Simulation summary

Crystal; Symmetry; System; Functional; Remark; Result
WRh5; P-62m; (10-10) surface plane, 8.1 Å slab; DFT-HSE06; -; calculated VBM–CBM gap 0.00 eV
Ti3InN2; P6_3/mmc; H_{i}^× defect, 48-atom simulation cell, with respect to the elemental phases; DFT-r2SCAN; -; E_f 0.51 eV
YbAl2Si2; P-3m1; Vac_{Al}^× defect, calculated in a cell of 30 atoms; mBEEF; doubtful; DOS near E_F (about ±0.4 eV) 0.266 states/eV per atom
ScPt2In; -; (110)-oriented slab, ca. 9 Å thick, outermost indium exchanged for aluminum; DFT-HSE06; -; DOS near E_F (about ±0.2 eV) 0.334 states/eV per atom
Sc2SiSe; R-3m; -; MS-B86bl; -; calculated VBM–CBM gap 0.00 eV
Ti3GeN; Cmcm; -; DFT-HSE06; -; DOS near E_F (about ±0.4 eV) 0.393 states/eV per atom
δ-Pd2Al3; P-3m1; Y substituting for Pd, 1 in 18; DFT-r2SCAN; -; ΔE_sub 3.72 eV
ScSnTe; P4/nmm; In_{Sc} defect, 1 out of 8; DFT-HSE06; -; DOS near E_F (about ±0.4 eV) 0.366 states/eV per atom
pilsenite (Bi4Te3); -; Sr_{Bi} defect (6-fold site), 1 out of 16; DFT-PBEsol; -; ΔE_sub -2.46 eV
Ta5W4Zn; P4/mmm; (101) surface plane, 12.7 Å slab; DFT-r2SCAN; -; DOS near E_F (about ±0.2 eV) 0.631 states/eV per atom
Ga6PAs2Sb3; Cm; neutral P-on-Ga antisite (next to 2 As and 2 Sb), 36-atom cell, from the pure elements; PET-OMat-S (machine-learned potential); -; E_f 1.82 eV
CsClF; I4/mmm; (110) surface plane, 6.0 Å slab; r²SCAN+SOC; -; electron affinity 2.50 eV
B19 TiAu; Pmma; (100) surface, 13.8 Å film; AM05; -; calculated VBM–CBM gap 0.00 eV
In3Ga2P4Sb; Cm; (010) surface plane, 4.1 Å slab; DFT-PBEsol; -; VBM depth below vacuum 5.33 eV
YScPd2Ga2; P-3m1; (10-10) surface plane, 11.4 Å slab; DFT-r2SCAN; -; "mean NN distance 2.661 Å; slab thickness d between the centres of the outermost atoms 10.18 Å; shortest interatomic distance d_min 2.467 Å"
Y6In2O; Fm-3m; neutral In vacancy, 36-atom cell; DFT-HSE06; -; DOS near E_F (about ±0.4 eV) 0.783 states/eV per atom
MgZn6Te7; R3m; neutral Te interstitial, 42-atom cell, from the pure elements; mBEEF; doubtful: it includes the strain energy of another functional's geometry; E_f 1.91 eV
Rh2In2Sn; P4/mbm; -; MACE-MPA-0 (machine-learned potential); without LO-TO splitting; highest phonon wavenumber at q = 0 (without LO–TO splitting) 186 1/cm
Sr4Hf3TiO12; P-1; F substituting for O (site 5 of 6), 1 in 24; DFT-r2SCAN; doubtful: it includes the strain energy of another functional's geometry; ΔE_sub 0.53 eV
CuMn4GaSe8; I-4m2; neutral N interstitial, 28-atom cell; HISS; -; "total magnetic moment per cell 31 Bohr magnetons; highest spin magnetic moment among all atomic sites 4.295 Bohr magnetons"
Nb6NiCu; I4/mmm; (100) surface, 4.6 Å film; WC; doubtful; DOS near E_F (about ±0.2 eV) 1.021 states/eV per atom
Y2TiPt3Al4; P-4m2; Y_{Pt}^× defect (5-fold site), calculated in a cell of 30 atoms; DFT-r2SCAN; -; DOS near E_F (about ±0.4 eV) 0.567 states/eV per atom
LiAcSbH; P3m1; Vac_{Ac}^× defect, 32-atom simulation cell, with respect to the elemental phases; DFT-PBEsol; -; E_f 6.74 eV
MnFe3PtNi3; Imm2; -; MACE-MPA-0 (machine-learned potential); -; ΔH_f -0.10 eV/atom